DFT results

DFT (r2SCAN) gives the tetragonal Ta (110) surface (P4_2/mnm, tetragonal) (top layer 2 Ta, then 2 Ta and 4 Ta) a work function of 4.21 eV. In the lab, Ta (bcc, Im-3m) shows a work function of 4.8 eV (single crystal, (110) face, thermionic emission).
DFT (r2SCAN) predicts that the Hf4N (100) surface (Pm-3m, cubic) (top layer Hf2N, then 2 Hf) has a work function of 3.48 eV.
DFT (r2SCAN) predicts that the Co2LaAsN (100) surface (Cmcm, orthorhombic) (top layer Co2LaAsN, then Co2LaAsN) has a work function of 3.77 eV.
DFT (r2SCAN) predicts that the Rh3Ni3Hf2 (001) surface (Pmmm, orthorhombic) (top layer 2 Rh, then HfNi) has a work function of 4.62 eV.
DFT (r2SCAN) gives the covellite CuS (10-11) surface (P6_3/mmc, hexagonal) (top layer Cu (out of CuS), then Cu, 2 S (out of CuS2) and CuS2) a work function of 5.37 eV.
r²SCAN+rVV10 predicts that the SnHgS (100) surface (P2_1/m, monoclinic) (top layer Hg, then Hg) has a work function of 3.96 eV.
DFT (r2SCAN) gives the Al5Rh2 (0001) surface (P6_3/mmc, hexagonal) (top layer Al, then 3 Al) a work function of 4.08 eV.
DFT (r2SCAN) gives the Ni2Ca3O7 (100) surface (Cmc2_1, orthorhombic) (top layer O, then Ca) a work function of 4.07 eV.
DFT (r2SCAN) predicts that the NiMnLaGe2 (001) surface (I-4m2, tetragonal) (top layer La, then Ge) has a work function of 2.27 eV.
DFT (r2SCAN) predicts that the Ru7Ta (10-11) surface (P-6m2, hexagonal) (top layer a half-occupied layer of Ru, then 2 Ru and TaRu) has a work function of 4.49 eV.
DFT (r2SCAN) predicts that the (100) surface of Heusler Pd2HfAl (Fm-3m) (ending in HfAl over 2 Pd) has a work function of 3.89 eV.
DFT (r2SCAN) predicts that the SnZn2GeN4 (001) surface (I-4, tetragonal) (top layer Zn (out of ZnSn), then 2 N) has a work function of 4.87 eV.